Calculated properties

* tantalum nitride (space group P-62m), ε structure, uniaxial tensile stress in the [2-1-10] direction: PBEsol (remark: not checked against measurements) engineering strain corresponding to the ideal tensile strength 20.5 %
* reaction Ni(iPr-dad)2* → Ni(CH3CH(CH3)NCHCHNC(CH3)CH3)(iPr-dad)* + H* on Ni/Si-terminated NiSi(111) precovered with 0.6 iPr-dad per nm², 1.54 nm² cell, iPr-dad: 1,4-diisopropyl-1,4-diazabutadiene: RPBE//rev-vdW-DF2 difference in gas-referenced transition-state energy between the covered and clean surfaces (covered − clean) 1.34 eV
* tantalum hemicarbide (space group P-3m1), solute Hf atoms, element-rich limits at μ_i = μ_i(pure element) or where a vacancy formation energy reaches zero, other compounds neglected: RPBE on r2SCAN geometries (remark: the same calculation in r2SCAN missed its lab check) Ta-rich equilibrium activation enthalpy of diffusion via V_Ta, with its most stable site as the zero of energy 8.30 eV, C-rich equilibrium activation enthalpy of diffusion via V_Ta, with its most stable site as the zero of energy 7.31 eV
* amorphous Si₃N₄ surface with 4.3 F/nm² and 4.3 NH/nm², etch step (*N)2(*NH)SiF + HF(g) + NH3(g) → (*N)(*NH)SiF2 + *NH + NH3(g) (HF breaking the Si-N back bond (to *N), with NH3 as the proton's relay), central Si with r(Si–F) = 1.59 Å and r(Si–N) = 1.69, 1.80, 1.84 Å before reaction, scissile bond 1.84 Å, A_cell = 1.16 nm²: r2SCAN+rVV10 (remark: not checked against measurements; its edge-sharing tetrahedra may be unusually reactive; one patch of a glass that a learned potential made; one site of one small amorphous model; the surface is metastable, as it has a lower form) E(separated products) − E(separated reactants) -2.29 eV, final-state energy relative to the separated reactants (products still adsorbed) -2.79 eV, desorption energy of the gas-phase product 0.50 eV
* a-Ga-Zn-O (cation ratio Ga:Zn = 1:5), Ga atom (bonded to 4 O; 3.44 Å from the defect) at interstitial H (charge -1; as H on metal; nearest metals Zn at 1.6 Å, Zn at 1.7 Å, Zn at 2.8 Å, Zn at 3.1 Å and Zn at 3.2 Å): LAK on r2SCAN geometries (remark: such values missed their lab check; a learned potential made the glass; usually not the lowest form at this charge; includes a lasting rearrangement of the glass) ⁷¹Ga C_Q -16.9 MHz
* monoclinic gallium oxide, N–Ti defect pair (N_{O}–Ti_{Ga}), charge 0, at a 3-fold site of O and a 6-fold site of Ga, Cs symmetry, local vibrational mode: the only one, mainly a stretch of Ti-N: r2SCAN (remark: its lab check passed, but had no case like this) ν_harm(¹⁵N) − ν_harm(¹⁴N) for isotopic substitution of the defect N -24.8 cm⁻¹, isotope shift of the harmonic wavenumber for ⁴⁶Ti in place of ⁴⁸Ti at a Ti 1.79 Å from the defect's N 1.8 cm⁻¹
* OH-covered amorphous Ta₂O₅ (4.7 nm⁻²), etch step *Ta + *OH + HCl(g) → *Ta-Cl + H2O(g) (HCl turning OH into H2O), in-plane supercell area: 1.27 nm2: r2SCAN+rVV10 (remark: one patch of a glass that a learned potential made; the surface is metastable, as it has a lower form) length of the Ta–Cl bond formed in the reaction, in the product geometry 2.48 Å
* α-cristobalite SiO2(101) with 2.4 OSiMe3 and 2.4 OH per nm², C atom (in a molecule with no bond to the surface; bonded to 2 H and 2 C) of intact adsorbed EtCOOH, coverage 0.61 per nm²: PBEsol ΔSCF on r2SCAN+rVV10 geometries (remark: its lab check passed, but had no case like this; one of several forms of this termination; at best metastable, as a reacted form is lower) C 1s binding energy (referenced to the vacuum level of the adsorbate-free surface, calibrated to one measured line) 290.41 eV
* gas-phase dissociation RhCp(CO)(thf) → RhCp(thf) + CO, thf: tetrahydrofuran: B2GP-PLYP-D3(BJ)//ωB97X-D3(BJ) (remark: not checked against measurements) energy required to break the bond at T = 0 K 2.54 eV
* amorphous phase of In-Ga-Zn-O with 5:1:3 cation stoichiometry, O atom (bonded to 3 In; 2.27 Å from the defect) at interstitial H (charge -1; as H on metal; nearest metals Zn at 1.7 Å, In at 1.9 Å, In at 2.7 Å, In at 3.3 Å and Ga at 3.3 Å): r2SCAN (remark: not checked against measurements; a learned potential made the glass; usually not the lowest form at this charge; without the cell's charged background, about 0.2 eV higher per unit of positive charge; with the core hole its sign may differ) initial-state ΔBE(O 1s) vs. the O mean in the defect-free film -0.77 eV, initial-state O 1s core-level binding energy shift relative to the same atom in the defect-free structure -0.37 eV
* zincblende indium phosphide, P–Sn defect pair (P_{In}–Sn_{In}), minimum-energy configuration at every charge state: DD-r2SCAN (remark: the pair may not be bound) lowest principal value of the force dipole tensor at defect charge q = +2, Fermi level at the top of the valence band (positive when it dilates the crystal) -6.6 eV, middle principal elastic dipole moment at charge +2, Fermi level at VBM (sign convention: positive expands the crystal) -6.2 eV, highest principal component of the elastic dipole tensor, P_max (charge state +2, Fermi level at the valence band maximum, positive for expansion of the host) 3.3 eV
* one Rh atom replacing one Si atom 4.1 Å under the Si-terminated (10-12) face of NbSi₂: rev-vdW-DF2 vertical offset of Rh above the highest atoms of the clean substrate -3.98 Å, Δr(Rh) relative to the lattice site 0.16 Å, shortest Rh–Si distance 2.48 Å, shortest Rh–Nb distance 2.66 Å, Bader charge on Rh -0.87 e, Δr_max (host atoms) 0.23 Å
* cyclo[CHCHCHCHCHCHCHCH]* → cyclo[CCHCHCHCHCHCHCH]* + H* on the Al/Cu-terminated η2-CuAl(001) surface (axes b < c < a): rev-vdW-DF2 (remark: a much lower path may exist) TS C···H distance (bond cleavage) 1.50 Å, transition-state imaginary-mode wavenumber with immobile slab atoms, sign dropped 1114 cm⁻¹, transition-state net Bader charge of the adsorbate -1.76 e, zero-point energy correction to the forward activation energy -0.23 eV
* amorphous In-Ga-Zn oxide (In:Ga:Zn = 2:3:1), O atom (neighbours In at 2.05 Å (which has 5 O), In at 2.08 Å (6 O), In at 2.13 Å (6 O)), defect-free, quenched sample 5: HSE06 ΔSCF on r2SCAN geometries (remark: not checked against measurements; a learned potential made the glass) O 1s chemical shift in binding energy, referenced to the average of all O sites in the defect-free film -0.83 eV
* Pca2_1 Hf₀.₅Zr₀.₅O₂(111) ferroelectric capacitor with Pt(111) electrodes under short-circuit boundary conditions, 6 cation planes thick, ordered alloy, fcc Pt strained to fit the film, abrupt single-domain model, polarization counted from cubic fluorite, with 1/2 O removed and 1/2 N added for each outermost cation at its top interface, polarized away from the top interface, planes counted from the interface that the polarization points away from: r2SCAN+rVV10 (remark: not checked against measurements) mean cation Bader charge q_Bader in cation plane 1 2.58 e, mean cation Bader charge q_Bader in cation plane 2 2.67 e, mean cation Bader charge q_Bader in cation plane 3 2.67 e, mean cation Bader charge q_Bader in cation plane 4 2.67 e, mean cation Bader charge q_Bader in cation plane 5 2.67 e, mean cation Bader charge q_Bader in cation plane 6 2.57 e
* uncovered (110) face of tungsten, surface W atom (bonded to 10 W, and to O of the adsorbate; 0.1 Å above the adsorbate-free surface's top heavy atom; one of 3 alike) beside intact adsorbed Si(OEt)4, adsorbed at a surface density of 0.88 × 10¹⁴ per cm²: RPBE ΔSCF on r2SCAN+rVV10 geometries (remark: its lab check passed, but had no case like this; partly dissociated, with a bond stretched by over 18%; at best metastable, as a reacted form is lower) W 4f7/2 BE (vs. E_F, one-point calibration to experiment) 31.35 eV, W 4f7/2 binding energy shift relative to the substrate peak -0.04 eV